{"compound": "Cs₂CdTe₂", "space_group": "Ibam, No. 72", "method": "r2SCAN+D3(BJ)-ATM", "directionally averaged hole effective mass (harmonic mean) [m₀]": 1.457}